We ran rev-vdW-DF2 on Br3Cl3CrRu (R3) and found that its net spin moment is 0.25 Bohr magnetons per atom.

When Ca3Cu2O4Cl2 (I4/mmm) (+1.2% uniaxial strain along [001]) is calculated with PBE, the density of states within about 0.4 eV of the Fermi energy is 0.147 states/eV per atom, the ΔE vs. the undeformed cell is -0.017 meV per atom and the stress along the uniaxial loading direction (positive for tension) is 0.207 GPa.